[DFT-HSE06] SrMnZrN₃ [P2₁/m], (010) surface plane, 9.9 Å slab: magnetization M = 0.39 μ_B/atom
[DFT (LDA)] Co₃Ni₅ [Cmmm]: magnetization M = 1.00 μ_B/atom
[r2SCAN+D3(BJ)] ZrVS₂Se₂ [P2/m]: magnetization M = 0.18 μ_B/atom
[DFT-PBEsol] Cr2MnZnF8 [C2/m], (100) surface, 3.4 Å film (remark: not the ground state): magnetization M = 0.92 μ_B/atom